Calculated properties

formula & space group & method & result \\
\hline
ScRh3Ga2 & P-3m1 & DFT-r2SCAN & ħω_p (intraband, unscreened) 3.85 eV; minimum unscreened ħω_p over polarizations 3.51 eV; ħω of the lowest plasmon 15.42 eV; solar absorptance αs (opaque) 49 %; visible light transmission (VLT) through a 10 nm film 27 %; hyperbolic window width 0.00 eV \\
SrPdCu2Si & Imm2 & DFT-r2SCAN & ħω_p (intraband, unscreened) 4.63 eV; minimum unscreened ħω_p over polarizations 3.91 eV; ħω of the lowest plasmon 12.63 eV; −Re(ε)/Im(ε) at a wavelength of 633 nm 0.39; solar absorptance αs (opaque) 40 %; visible light transmission (VLT) through a 10 nm film 32 % \\
Ba2Rh2Sn2N & C2/m & DFT-r2SCAN & ħω_p (intraband, unscreened) 3.80 eV; minimum unscreened ħω_p over polarizations 2.25 eV; ħω of the lowest plasmon 11.19 eV; −Re(ε)/Im(ε) at a wavelength of 633 nm 0.00; solar absorptance αs (opaque) 51 %; visible light transmission (VLT) through a 10 nm film 42 % \\
HfV2B4 & Immm & DFT-r2SCAN & ħω_p (intraband, unscreened) 3.29 eV; minimum unscreened ħω_p over polarizations 3.04 eV; ħω of the lowest plasmon 23.03 eV; solar absorptance αs (opaque) 43 %; visible light transmission (VLT) through a 10 nm film 23 %; hyperbolic window width 0.00 eV \\
C15 MgZn2 & - & DFT-r2SCAN & ħω_p (intraband, unscreened) 6.33 eV; ħω of the lowest plasmon 11.99 eV; −Re(ε)/Im(ε) at a wavelength of 633 nm 0.62; solar absorptance αs (opaque) 22 %; visible light transmission (VLT) through a 10 nm film 9 %; average interband ε₂ between 800 and 2500 nm 72 \\
Ca3Mg & Pm-3m & DFT-r2SCAN & ħω_p (intraband, unscreened) 3.94 eV; ħω of the lowest plasmon 9.01 eV; −Re(ε)/Im(ε) at a wavelength of 633 nm 2.1; solar absorptance αs (opaque) 25 %; visible light transmission (VLT) through a 10 nm film 61 %; average interband ε₂ between 800 and 2500 nm 29 \\
MnNi5 & P-62m & DFT-r2SCAN & ħω_p (intraband, unscreened) 5.01 eV; minimum unscreened ħω_p over polarizations 4.59 eV; −Re(ε)/Im(ε) at a wavelength of 633 nm 0.49; solar absorptance αs (opaque) 33 %; visible light transmission (VLT) through a 10 nm film 24 %; average interband ε₂ between 800 and 2500 nm 41 \\
SrLa2Mg & Immm & DFT-r2SCAN & ħω_p (intraband, unscreened) 2.84 eV; minimum unscreened ħω_p over polarizations 2.44 eV; ħω of the lowest plasmon 9.86 eV; −Re(ε)/Im(ε) at a wavelength of 633 nm 0.62; solar absorptance αs (opaque) 36 %; visible light transmission (VLT) through a 10 nm film 30 % \\
Ni12GaAs3 & P4/mmm & DFT-r2SCAN & ħω_p (intraband, unscreened) 2.69 eV; minimum unscreened ħω_p over polarizations 2.10 eV; ħω of the lowest plasmon 18.52 eV; −Re(ε)/Im(ε) at a wavelength of 633 nm 0.61; solar absorptance αs (opaque) 36 %; visible light transmission (VLT) through a 10 nm film 21 % \\
MgAgZn2 & Pmmn & DFT-r2SCAN & ħω_p (intraband, unscreened) 7.53 eV; minimum unscreened ħω_p over polarizations 6.69 eV; ħω of the lowest plasmon 10.87 eV; −Re(ε)/Im(ε) at a wavelength of 633 nm 0.36; solar absorptance αs (opaque) 24 %; visible light transmission (VLT) through a 10 nm film 12 % \\
LaPdAuSi2 & I-4m2 & DFT-r2SCAN & ħω_p (intraband, unscreened) 5.27 eV; minimum unscreened ħω_p over polarizations 4.85 eV; ħω of the lowest plasmon 14.64 eV; solar absorptance αs (opaque) 45 %; visible light transmission (VLT) through a 10 nm film 31 %; hyperbolic window width 0.00 eV \\
Ti4TaC5 & I4/m & DFT-r2SCAN & ħω_p (intraband, unscreened) 4.93 eV; ħω of the lowest plasmon 11.70 eV; solar absorptance αs (opaque) 52 %; visible light transmission (VLT) through a 10 nm film 26 %; hyperbolic window width 0.00 eV; average interband ε₂ between 800 and 2500 nm 8.3 \\
ScPd14Ga & P4/mmm & DFT-r2SCAN & ħω_p (intraband, unscreened) 4.25 eV; minimum unscreened ħω_p over polarizations 3.79 eV; −Re(ε)/Im(ε) at a wavelength of 633 nm 0.51; solar absorptance αs (opaque) 32 %; visible light transmission (VLT) through a 10 nm film 24 %; hyperbolic window width 0.00 eV \\
ordered ZrCuGe0.5Si0.5As & P-4m2 & DFT-r2SCAN & ħω_p (intraband, unscreened) 3.20 eV; minimum unscreened ħω_p over polarizations 1.93 eV; ħω of the lowest plasmon 18.10 eV; solar absorptance αs (opaque) 49 %; visible light transmission (VLT) through a 10 nm film 23 %; hyperbolic window width 0.00 eV \\
YbCu2 & P63/mmc & DFT-r2SCAN & ħω_p (intraband, unscreened) 2.74 eV; minimum unscreened ħω_p over polarizations 2.57 eV; ħω of the lowest plasmon 10.60 eV; −Re(ε)/Im(ε) at a wavelength of 633 nm 0.74; solar absorptance αs (opaque) 32 %; visible light transmission (VLT) through a 10 nm film 31 % \\
Ca5PdPt2 & I4/mcm & DFT-r2SCAN & ħω_p (intraband, unscreened) 2.48 eV; minimum unscreened ħω_p over polarizations 2.29 eV; ħω of the lowest plasmon 9.62 eV; −Re(ε)/Im(ε) at a wavelength of 633 nm 0.42; solar absorptance αs (opaque) 44 %; visible light transmission (VLT) through a 10 nm film 41 % \\